First-principles data

Task: estimate the PBEsol at r²SCAN's lattice result for Al_Si–Fe_i in diamond cubic Si in Fd-3m (q = +1, point group Cs).
Answer: ⟨d(Al–Si)⟩ (defect Al, 2 neighbors, 64-site cell, 1 k-point) 2.410 angstrom